Q: What does ωB97M-V/SMD//B3LYP-D4 give for the second transition state in the aqueous cleavage of the Si-Si bond of SiF3-SiH2PH2 (a cluster model of phosphorus-doped silicon) by OH⁻ (3 further explicit waters, etchant at 1 mol/L, associative path; at this point: Si-Si breaks)?
A: The Si-Si Wiberg bond order (bond to the leaving group) is 0.22, the central Si atomic charge (IAO) is 2.02 e and the IAO partial charge of the leaving silicon atom is -0.18 e.

Q: What does ωB97M-V/SMD//B3LYP-D4 give for the third transition state in the aqueous cleavage of the Si-Si bond of SiH(SiH3)2-SiH3 (a cluster model of silicon) by HF2⁻ (6 further explicit waters, etchant at 1 mol/L, associative path; at this point: 2 H transfers)?
A: The Si-Si Wiberg bond order (bond to the leaving group) is 0.04, the central Si atomic charge (IAO) is 0.68 e and the IAO partial charge of the leaving silicon atom is -0.02 e.

Task: estimate the ωB97M-V/SMD//B3LYP-D4 result for the transition state in the aqueous cleavage of the Si-Si bond of SiH(OSiH3)(SiH3)-SiH3 (a cluster model of silicon's native oxide) by acid hydrolysis with H3O⁺ (3 further explicit waters, etchant at 1 mol/L, direct path with no adduct; at this point: Si-O forms, Si-Si breaks and 2 H transfers).
Answer: Si-Si Wiberg bond order (bond to the leaving group) 0.25, central Si atomic charge (IAO) 1.06 e, IAO partial charge of the leaving silicon atom -0.12 e and WBI(Si–O, forming) 0.50

Q: What does ωB97M-V/SMD//B3LYP-D4 give for the first intermediate in the aqueous cleavage of the Si-Si bond of Si(OH)-Si at a corner of a ten-atom cage cut from silicon and capped with H, as on a (111) face (a cluster model of silicon) by water (helped by H3PO4) (3 further explicit waters, etchant at 1 mol/L, associative path; at this point: adduct)?
A: The Si-Si Wiberg bond order (bond to the leaving group) is 0.42, the central Si atomic charge (IAO) is 0.91 e and the IAO partial charge of the leaving silicon atom is -0.18 e.

Task: estimate the ωB97M-V/SMD//B3LYP-D4 result for the first reaction intermediate for OH⁻(aq) cleaving the Si-Si bond of Si(SiH3)2(OH)-SiH3 (a silicon cluster model) (6 further explicit waters, etchant at 1 mol/L, associative path; at this point: adduct).
Answer: Si-Si Wiberg bond order (bond to the leaving group) 0.92, central Si atomic charge (IAO) 0.77 e and IAO partial charge of the leaving silicon atom 0.29 e

Q: What does ωB97M-V/SMD//B3LYP-D4 give for the first transition state in the aqueous cleavage of the Si-Si bond of SiH(OSiH3)2-SiH3 (a cluster model of silicon's native oxide) by NH2O⁻ (3 further explicit waters, etchant at 1 mol/L, associative path; at this point: Si-O forms and H transfer)?
A: The Si-Si Wiberg bond order (bond to the leaving group) is 0.92, the central Si atomic charge (IAO) is 1.18 e, the IAO partial charge of the leaving silicon atom is 0.32 e and the WBI(Si–O, forming) is 0.21.

Q: What does ωB97M-V/SMD//B3LYP-D4 give for the intermediate on the aqueous HO2⁻ oxidation pathway for the Si-Si bond of the Si(SiH3)(OH)2-SiH3 silicon cluster (1 further explicit water, etchant at 1 mol/L, multistep oxidation; at this point: adduct)?
A: The Si-Si Wiberg bond order (bond to the leaving group) is 0.88, the central Si atomic charge (IAO) is 1.15 e and the IAO partial charge of the leaving silicon atom is 0.26 e.

Q: What does ωB97M-V/SMD//B3LYP-D4 give for TS2 for aqueous cleavage of the Si-Si bond of Si(OH)3-SiH(SiH3)2 (silicon cluster model) by HF (3 further explicit waters, etchant at 1 mol/L, associative path; at this point: Si-Si breaks)?
A: The Si-Si Wiberg bond order (bond to the leaving group) is 0.26, the central Si atomic charge (IAO) is 1.90 e and the IAO partial charge of the leaving silicon atom is -0.43 e.

Q: What does ωB97M-V/SMD//B3LYP-D4 give for TS-1 of Si-Si bond breaking by the OH⁻ anion in the silicon model cluster SiF3-Si(OH)3 in aqueous solution (3 further explicit waters, etchant at 1 mol/L, associative path; at this point: Si-O forms and 2 H transfers)?
A: The Si-Si Wiberg bond order (bond to the leaving group) is 0.80, the central Si atomic charge (IAO) is 1.52 e, the IAO partial charge of the leaving silicon atom is 1.44 e and the WBI(Si–O, forming) is 0.42.

Q: What does ωB97M-V/SMD//B3LYP-D4 give for the second transition state in the aqueous cleavage of the Si-Si bond of SiF-Si across the dimer of a nine-atom cage cut from Si(100) and capped with H (a cluster model of silicon) by water (3 further explicit waters, in pure water, associative path; at this point: Si-Si breaks)?
A: The Si-Si Wiberg bond order (bond to the leaving group) is 0.20, the central Si atomic charge (IAO) is 1.04 e and the IAO partial charge of the leaving silicon atom is -0.40 e.